bare Si(100), with buckled dimers (p(2×2)), reaction MoO2Cl2 → MoO2Cl* + Cl* (dissociative adsorption), 1.18 nm² cell by rev-vdW-DF2//r2SCAN+rVV10 (remark: not checked against measurements; a more strongly bound state lies off this path; an electron probably moves on adsorption; the surface has already gained unpaired spins) → adsorption energy before reaction (negative if bound) -1.96 eV
4H-polytype SiC, (0001̄) surface with bilayer steps, remaining dangling bonds terminated by H, reaction SiH2(g) → SiH2* (addition to dangling bonds; the Si atom bridges the two sites) at two neighbouring atoms of a step's edge (bare Si and bare Si), 2.62 nm² surface cell by r2SCAN+rVV10 (remark: not checked against measurements; a structure isn't fully relaxed; its electronic state is in doubt; one of the step's bonds has already formed) → adsorption energy before reaction (negative if bound) -2.77 eV
otherwise hydrogen-covered silicon (001)-(2×1) surface, reaction SiH3CH3(g) → SiH3* + CH3* (dissociative adsorption; SiH3 goes to the Ge atom and CH3 to the Si atom) at neighbouring atoms of two dimers in one row (bare Si and bare Ge), 2.36 nm² surface cell by HSE06-D3(BJ)//r2SCAN+rVV10 (remark: not checked against measurements) → adsorption energy before reaction (negative if bound) -0.63 eV, reaction energy (from the separated reactants to the product) -2.50 eV
β-Si₃N₄(0001) with 6.0 surface NH₂ and 6.0 surface NH species per square nanometre, reaction N-InMe2* + NH3 → N-InMe(NH2)* + CH4 (co-reactant's ligand exchange; following N-H* + InMe3 → N-InMe2* + CH4; the grafted In is bonded to one N and two NH2 of the surface), 1.50 nm² surface cell by RPBE//r2SCAN+rVV10 (remark: not checked against measurements) → adsorption energy before reaction (negative if bound) -0.08 eV, reaction energy (from the separated reactants to the separated products) -0.54 eV, reaction energy (from the separated reactants to the separated products, at the best site found) -0.66 eV, reaction energy (from the separated reactants to the adsorbed products, before desorption) -0.48 eV, desorption energy of the gaseous product -0.06 eV
otherwise H-covered Ge(001)-2×1, reaction GeCl2(g) → GeCl2* (addition to dangling bonds; the Ge atom bridges the two sites) at the two atoms of one dimer (bare Ge and bare Ge), 2.56 nm² cell by HSE06-D3(BJ)//r2SCAN+rVV10 (remark: not checked against measurements; one of the step's bonds has already formed) → adsorption energy before reaction (negative if bound) -1.41 eV
hydroxylated Y₂O₃ (bixbyite) (111), 3.1 bridging OH/nm^2, reaction O-H* + SiMe3(NMe2) → O-SiMe3* + HNMe2 (first ligand exchange), 1.94 nm² surface cell by RPBE//r2SCAN+rVV10 (remark: not checked against measurements) → adsorption energy before reaction (negative if bound) 0.23 eV, reaction energy (from the separated reactants to the separated products) -0.55 eV, reaction energy (from the separated reactants to the adsorbed products, before desorption) -0.62 eV, desorption energy of the gaseous product 0.07 eV
clean InP(001)-2×4 with mixed dimers, reaction SiH4(g) → SiH3* + H* (dissociative adsorption; SiH3 goes to the P atom and H to the In atom) at the two atoms of one dimer (bare In and bare P), 2.77 nm² cell by RPBE//r2SCAN+rVV10 (remark: not checked against measurements) → adsorption energy before reaction (negative if bound) 0.06 eV, reaction energy (from the separated reactants to the product) -0.26 eV
hydroxylated α-cristobalite SiO₂(101) (4.9 OH/nm², single silanols), etch step (*O)3Si(CF3) + H2O(g) → (*O)3Si(OH) + CHF3(g) (H2O replacing CF3), 1.63 nm² surface cell by HSE06-D3(BJ)//r2SCAN+rVV10 with a CCSD(T) cluster correction (remark: not checked against measurements) → adsorption energy before reaction (negative if bound) -0.54 eV, reaction energy (from the separated reactants to the separated products) -1.58 eV, reaction energy (from the separated reactants to the adsorbed products, before desorption) -1.84 eV, desorption energy of the gaseous product 0.27 eV
fluorinated monoclinic HfO2(-111), with 18.3 F per nm², ligand transfer F* + HCl → Cl* + HF, which hands Cl to a top Hf atom (originally bonded to 5 F and 3 O), 1.31 nm² cell by ωB97M-V//r2SCAN+rVV10 (remark: not checked against measurements; the starting site has a lower form; the surface is metastable, as it has a lower form) → adsorption energy before reaction (negative if bound) -0.36 eV
clean (101) facet of anatase TiO₂, reaction Hf(NMe2)4 → Hf(NMe2)3* + NMe2* (dissociative adsorption), 1.16 nm² surface cell by RPBE//r2SCAN+rVV10 (remark: not checked against measurements) → adsorption energy before reaction (negative if bound) 0.49 eV, reaction energy (from the separated reactants to the product) 0.63 eV, reaction energy (from the separated reactants to the product, at the best site found) 0.50 eV
bare W(110) surface, reaction WF6 → WF5* + F* (dissociative adsorption), 1.13 nm² surface cell by r2SCAN+rVV10 (remark: not checked against measurements) → adsorption energy before reaction (negative if bound) -2.19 eV, reaction energy (from the separated reactants to the product) -3.70 eV, reaction energy (from the separated reactants to the product, at the best site found) -3.77 eV
fluorinated α-Al2O3(0001), with 15.3 bridging F per nm², etch step *AlF3 + HCl(g) → *AlF3-Cl + H (on 1 O) (HCl splitting its H-Cl bond), 1.37 nm² cell by rev-vdW-DF2//r2SCAN+rVV10 (remark: not checked against measurements) → adsorption energy before reaction (negative if bound) -0.13 eV
bare Mo(110) surface, reaction aniline → NHPh* + H* (dissociative adsorption), 1.12 nm² surface cell by RPBE//r2SCAN+rVV10 (remark: not checked against measurements) → adsorption energy before reaction (negative if bound) -1.28 eV, reaction energy (from the separated reactants to the product) -1.29 eV, reaction energy (from the separated reactants to the product, at the best site found) -1.67 eV
In₀.₅Ga₀.₅P(001)-(2×2), H-covered, reaction Mg(C5H5)2(g) + H* → MgC5H5* + C5H6(g) (exchange with a surface group; the molecule's C atom bonds to the surface group's H atom, and the rest of the molecule stays on the surface) at a surface P atom, one hydrogen bonded to each dimer, in-plane cell area 1.28 nm² by r2SCAN+rVV10 (remark: not checked against measurements; one random arrangement of the alloy) → adsorption energy before reaction (negative if bound) -0.89 eV, reaction energy (from the separated reactants to the separated products) 0.13 eV, reaction energy (from the separated reactants to the adsorbed products, before desorption) -0.27 eV, desorption energy of the gaseous product 0.41 eV
AlN(101̄0) terminated by Al–NH₂ and N–H groups (one per surface Al and N, respectively), reaction N-AlMe2* + N → N-AlMe(CH2)* + NH (hydrogen abstraction by a radical; following N-H* + AlMe3 → N-AlMe2* + CH4; the grafted Al is bonded to one N and one NH2 of the surface), 0.93 nm² supercell by RPBE//r2SCAN+rVV10 (remark: not checked against measurements; no other adsorption site was searched) → adsorption energy before reaction (negative if bound) 0.02 eV
hydroxyl-terminated β-Ga₂O₃(010), 5.8 terminal OH and 5.8 bridging OH per nm², reaction O-GaMe2* + O → O-GaMe(CH2)* + OH (hydrogen abstraction by a radical; following O-H* + GaMe3 → O-GaMe2* + CH4; the grafted Ga is bonded to one O and one OH of the surface), 1.37 nm² surface cell by HSE06-D3(BJ)//r2SCAN+rVV10 (remark: not checked against measurements) → adsorption energy before reaction (negative if bound) -0.32 eV, reaction energy (from the separated reactants to the separated products) -0.21 eV
Si(001) 2×1 surface, H-terminated away from the reaction site, with one As atom immediately beneath the site, reaction Ge2H6(g) → GeH3* + GeH3* (dissociative adsorption) at the two atoms of one dimer (bare Si and bare Si), 2.36 nm² surface cell by HSE06-D3(BJ)//r2SCAN+rVV10 (remark: not checked against measurements) → adsorption energy before reaction (negative if bound) -0.64 eV
hydroxylated monoclinic ZrO2(-111), with 2.3 terminal OH, 2.3 bridging OH and 2.3 H2O per nm², reaction O-H* + GaMe3 → O-GaMe2* + CH4 (first ligand exchange), 1.33 nm² surface cell by ωB97M-V//r2SCAN+rVV10 (remark: not checked against measurements; other bonds change too) → adsorption energy before reaction (negative if bound) -1.10 eV